Calculations on a CoHfNiSi$_2$(100) slab (space group I$\bar{4}$m2) (film thickness 3.7 Å) with GGA-PBEsol yield a density of states within about 0.2 eV of the Fermi level of 0.624 states/eV per atom.
With revPBE, we obtain for an ordered Si$_{0.5}$Ge$_{0.25}$Sn$_{0.25}$(11$\bar{2}$0) slab (space group R3m) (4.1 Å film with H-terminated surfaces) a computed smallest direct gap of 2.118 eV.
With MACE-MPA-0 (machine-learned potential), we obtain for BaCaSn₂O₆ (space group Fm3̄m, #225) a shear modulus (Hill average) of 85.26 GPa, a Young's modulus (Hill average) of 213.4 GPa, a highest zone-centre vibration of the computed cell of 756.5 cm⁻¹, a Poisson's ratio (Hill average) of 0.251, a longitudinal speed of sound in a polycrystal of 6.525 km/s and a transverse speed of sound in a polycrystal of 3.761 km/s.
Calculations on Si2GeO6 (space group C2) with WC (remark: doubtful) yield a hole mass (harmonic mean over directions) of 3.236 m_e.